DFT results

Task: estimate the RPBE ΔSCF on r2SCAN+rVV10 geometries result for a surface Ru atom (bonded to H, 6 Al and 4 Ru, and to Si of the adsorbate; 0.1 Å above the adsorbate-free surface's top heavy atom; one of 4 alike) beside reacted Si2H6 (split into 2 × SiH (on Ru) and 4 × H (on Ru)) on bare, unpassivated (110) RuAl (coverage 1.00 per nm²) (remark: its lab check passed, but had no case like this; its calibration, in a metal, may not carry over; other products may be lower).
Answer: BE(Ru 3d5/2) relative to the Fermi edge with single-line experimental calibration 279.07 eV

Q: What does RPBE ΔSCF on r2SCAN+rVV10 geometries give for a surface Ru atom (bonded to 9 Ru, and to C and Hf of the adsorbate; 0.1 Å above the adsorbate-free surface's top heavy atom) beside reacted HfCp2Me2 (split into C11H13Hf (on Ru) and CH3 (on Ru)) on bare Ru(0001) (coverage 0.99 per nm²) (remark: its lab check passed, but had no case like this; other products may be lower)?
A: The BE(Ru 3d5/2) relative to the Fermi edge with single-line experimental calibration is 279.78 eV and the Ru 3d5/2 chemical shift referenced to the substrate's own Ru 3d5/2 line is -0.22 eV.

Task: estimate the HSE06 ΔSCF on r2SCAN+rVV10 geometries result for a Ru atom (in a molecule with no bond to the surface; bonded to 10 C) of intact adsorbed RuCp2 on α-cristobalite SiO2(101) surface with 4.9 single silanol groups per nm² (coverage 0.61 per nm²) (remark: its lab check passed, but had no case like this; its calibration, in a metal, may not carry over; less sure for a transition metal in a compound).
Answer: ruthenium 3d5/2 ionisation energy referred to the adsorbate-free surface's vacuum level after calibration against a single measured line 285.94 eV

Task: estimate the PBEsol ΔSCF on r2SCAN+rVV10 geometries result for bare RuO2(110) (remark: its calibration, in a metal, may not carry over).
Answer: Ru 3d5/2 XPS peak position in the bulk (interior line, binding energy from the Fermi level, calibrated to one measured peak) 280.76 eV

Q: What does RPBE ΔSCF on r2SCAN+rVV10 geometries give for a Ru atom (bonded to 8 C) of intact adsorbed RuCpEt(CO)2 on 0.5 ML O(3-fold hollow)/Mo(110)-(2×1) (coverage 0.89 per nm²) (remark: its lab check passed, but had no case like this; its calibration, in a metal, may not carry over; less sure for a transition metal in a compound)?
A: The BE(Ru 3d5/2) relative to the Fermi edge with single-line experimental calibration is 280.55 eV.

Q: What does r2SCAN ΔSCF on r2SCAN+rVV10 geometries give for a Ru atom (in C8H10O2Ru; bonded to 6 C, and to Ta of the surface) of the adsorbed product of the step Ru(dmbd)(CO)3 → Ru(dmbd)(CO)2* + CO* (dmbd = 2,3-dimethylbutadiene) on clean Ta(110) surface (coverage 0.81 per nm²) (remark: its lab check passed, but had no case like this; its calibration, in a metal, may not carry over; the product may have lower forms; less sure for a transition metal in a compound)?
A: The BE(Ru 3d5/2) relative to the Fermi edge with single-line experimental calibration is 280.24 eV.